Computed values

HSE06 on r²SCAN geometries gives a Ga atom (bonded to 4 O; 2.94 Å from the defect) at an O vacancy (charge +2; the missing O was bonded to 3 Ga; nearest metals Ga at 2.2 Å, Ga at 2.3 Å, Ga at 2.4 Å, Ga at 2.9 Å and Ga at 3.3 Å) in amorphous Ga-Zn oxide (Ga:Zn = 5:1) (remark: such values missed their lab check; a learned potential made the glass) a quadrupole coupling C_Q of ⁷¹Ga of 15.1 MHz.

r²SCAN with semicore states predicts that a Ga atom (bonded to 4 O at 1.79 to 1.87 Å) in amorphous Ga-Zn oxide (Ga:Zn = 2:1) (defect-free, quenched sample 5) (remark: such values missed their lab check; a learned potential made the glass) has a quadrupole coupling C_Q of ⁷¹Ga of -22.2 MHz.

LAK on r²SCAN geometries predicts that a Ga atom (bonded to 4 O at 1.81 to 1.89 Å) (the lower in coupling of 2 such) in amorphous indium gallium oxide with an atomic In:Ga ratio of 1:5 (pristine, quenched model 3) (remark: such values missed their lab check; a learned potential made the glass; the sign means little, as η is near 1) has a quadrupole coupling C_Q of ⁷¹Ga of -18.1 MHz.

LAK on r²SCAN geometries predicts that a Ga atom (bonded to 5 O at 1.87 to 2.01 Å) in amorphous In-Ga-Zn oxide (In:Ga:Zn = 1:4:1) (defect-free, quenched sample 7) (remark: such values missed their lab check; a learned potential made the glass) has a quadrupole coupling C_Q of ⁷¹Ga of 15.0 MHz.